{"formula": "dissociative electron capture by gaseous HCOCl to give CHCl + O⁻", "xc": "PBE0-D3(BJ)//ωB97X-D3(BJ)", "remark": "not checked against measurements; a ground state's spin is unsure", "thermodynamic energy threshold E_thr at 0 K [eV]": 6.48}
{"formula": "dissociative ionization of gaseous GaH₂(AsH₃) into GaH(AsH₃) + H⁺ + 2 e⁻ by electron impact", "xc": "PBE0-D3(BJ)//ωB97X-D3(BJ)", "remark": "not checked against measurements", "thermodynamic energy threshold E_thr at 0 K [eV]": 15.48}
{"formula": "gas-phase dissociative ionization e⁻ + Se(OH)(OEt) → Se(OEt) + OH⁺ + 2 e⁻", "xc": "PBE0-D3(BJ)//ωB97X-D3(BJ)", "remark": "not checked against measurements", "thermodynamic energy threshold E_thr at 0 K [eV]": 15.74}
{"formula": "gas-phase dissociative ionization e⁻ + Hf(CF3)(OMe)3 → Hf(OMe)3⁺ + CF3 + 2 e⁻", "xc": "r2SCAN-D4//ωB97X-D3(BJ)", "remark": "not checked against measurements", "thermodynamic energy threshold E_thr at 0 K [eV]": 9.27}
{"formula": "gas-phase electron-impact dissociative ionization e + IrCl₃(OH) → IrCl₃⁺ + OH + 2e", "xc": "PBE0-D3(BJ)//ωB97X-D3(BJ)", "remark": "not checked against measurements; a ground state's spin is unsure", "thermodynamic energy threshold E_thr at 0 K [eV]": 11.91}
{"formula": "gas-phase dissociative electron attachment e⁻ + Mo(MeCp)(CO)(NO) → Mo(CO)(NO) + MeCp⁻", "xc": "r2SCAN-D4//ωB97X-D3(BJ)", "remark": "not checked against measurements; the double hybrid and the other functionals disagree; a ground state's spin is unsure", "thermodynamic energy threshold E_thr at 0 K [eV]": 2.78}
{"formula": "gas-phase dissociative electron attachment e⁻ + MgEt(OH) → MgEt⁻ + OH", "xc": "ωB97M-V//ωB97X-D3(BJ)", "remark": "not checked against measurements", "thermodynamic energy threshold E_thr at 0 K [eV]": 3.87}
{"formula": "gas-phase dissociative ionization e⁻ + dmp → CH2NMe2⁺ + C2H4 + 2 e⁻", "case": "parent molecule: 3-dimethylaminopropyl radical", "xc": "PBE0-D3(BJ)//ωB97X-D3(BJ)", "remark": "not checked against measurements", "thermodynamic energy threshold E_thr at 0 K [eV]": 6.36}
{"formula": "dissociative attachment process e + CoF₂Cl → F + CoFCl⁻ in the gas phase", "xc": "B2GP-PLYP-D3(BJ)//ωB97X-D3(BJ)", "remark": "not checked against measurements; spin-contaminated", "thermodynamic energy threshold E_thr at 0 K [eV]": 0.64}
{"formula": "gas-phase ion-pair formation e⁻ + LaCl3(OMe2) → LaCl3⁻ + Me2O⁺ + e⁻", "xc": "ωB97M-V//ωB97X-D3(BJ)", "remark": "not checked against measurements", "thermodynamic energy threshold E_thr at 0 K [eV]": 9.59}
{"formula": "gas-phase dissociative electron attachment e⁻ + BH2(iPr) → BH(iPr) + H⁻", "xc": "r2SCAN-D4//ωB97X-D3(BJ)", "remark": "not checked against measurements", "thermodynamic energy threshold E_thr at 0 K [eV]": 3.56}
{"formula": "gas-phase ion-pair formation e⁻ + Si(nPr)(OMe)2 → Si(OMe)2⁺ + nPr⁻ + e⁻", "xc": "CCSD(T)//ωB97X-D3(BJ)", "remark": "not checked against measurements", "thermodynamic energy threshold E_thr at 0 K [eV]": 10.16}
{"formula": "dissociative electron capture by gaseous RhCl₂ to give RhCl + Cl⁻", "xc": "ωB97M-V//ωB97X-D3(BJ)", "remark": "not checked against measurements", "thermodynamic energy threshold E_thr at 0 K [eV]": -0.52}
{"formula": "gas-phase ion-pair formation e⁻ + GaMe2(StBu) → GaMe(StBu)⁺ + CH3⁻ + e⁻", "xc": "PBE0-D3(BJ)//ωB97X-D3(BJ)", "remark": "not checked against measurements", "thermodynamic energy threshold E_thr at 0 K [eV]": 9.17}
{"formula": "gas-phase electron-impact dissociative ionization e + GeCl₂(NH₂)₂ → GeCl₂(NH₂)⁺ + NH₂ + 2e", "xc": "PBE0-D3(BJ)//ωB97X-D3(BJ)", "remark": "not checked against measurements", "thermodynamic energy threshold E_thr at 0 K [eV]": 11.19}
{"formula": "gas-phase dissociative ionization e⁻ + Si(tBu)F2 → SiF2 + tBu⁺ + 2 e⁻", "xc": "ωB97M-V//ωB97X-D3(BJ)", "remark": "not checked against measurements; unsure, as CCSD(T) disagrees", "thermodynamic energy threshold E_thr at 0 K [eV]": 7.85}